DFT results

When the (001) surface of K4NaCl5 (space group I4/m) (6.1 Å film) is calculated with GGA-PBEsol, the E_vac − E_CBM is 1.30 eV.

When a HfZrN2(11-20) slab (space group P-6m2) (9.5 Å slab) is calculated with WC, the DOS within ~0.2 eV of EF is 0.498 states/eV per atom.

When Ge3Sn2SiN8 (space group Pm) is calculated with MACE-MPA-0 (machine-learned potential), the G_Hill is 54.90 GPa, the polycrystalline Young's modulus (Hill) is 147.8 GPa, the highest Γ-point phonon frequency of the simulation cell is 805.0 cm^-1 and the ΔE_mix vs. Pm Ge3Si3N8 and Pm Ge3Sn3N8 is 2.338 meV per atom.

We ran GGA-PBEsol on a neutral Nb-on-Ta antisite (site 1 of 2) in Ta2NbVO10 (space group Pm) (28-atom cell, from the pure elements) and found that its E_f is 0.51 eV.

When SnSiGeN4 (space group P21/m) is calculated with MACE-MPA-0+D3(BJ) (machine-learned potential), the polycrystalline P-wave velocity is 6.966 km/s, the transverse elastic wave velocity in the polycrystal is 3.318 km/s and the ΘD (elastic) is 471.3 K.

Experimentally, AlAs (F-43m) has a formation enthalpy of -116.3 kJ/mol (zincblende, 300 K). When zinc blende AlAs (space group F-43m) is calculated with revTPSS (remark: doubtful: it includes the strain energy of another functional's geometry), the formation energy from the elements is -0.45 eV/atom.

When a WTiO4(100) slab (space group Imm2) (4.0 Å slab) is calculated with r²SCAN, the calculated lowest direct bandgap is 0.855 eV.

When an InGaAlSb3(11-20) slab (space group P3m1) (4.5 Å slab) is calculated with GGA-PBE, the surface energy γ is 0.35 J/m^2.

When Zr substituting for Ti (site 3 of 3) in Ti3PtSi4 (space group Pm) (1 in 12) is calculated with MACE-MPA-0 (machine-learned potential), the energy of substitution is -0.08 eV.

We ran GGA-PBE on Mg3S2Se (space group P31m) (remark: doubtful: it includes the strain energy of another functional's geometry) and found that its formation energy from the elements is -1.38 eV/atom.

When W2SSe3 (space group P3m1) is calculated with HSE, the calculated maximum gap around the Fermi energy is 1.329 eV and the calculated energy of the lowest unoccupied state relative to the highest occupied state is 1.329 eV.

When a neutral vacancy on the Y sublattice (VY) in YTh3 (space group Pm-3m) (supercell size: 32 atoms, chemical potential limit: Th-rich) is calculated with MACE-MPA-0 (machine-learned potential), the E_f is 2.13 eV.

When a scheelite-type ThGeO4(001) slab (5.7 Å slab) is calculated with LDA (remark: doubtful: it includes the strain energy of another functional's geometry), the surface energy γ is 1.22 J/m^2.

When the (010) surface of GeSi2N4 (space group P21/m) (7.4 Å film) is calculated with optB88-vdW, the ionisation energy is 5.95 eV.

We ran GLLB-SC on Cd4S2TeSe (space group Pm) and found that its harmonic average of the effective mass of holes over crystal directions is 0.555 mₑ.

We ran MACE-MPA-0 (machine-learned potential) on a CoNiAl2(001) slab (space group Cmcm) (8.2 Å slab) and found that its surface energy γ is 1.75 J/m^2.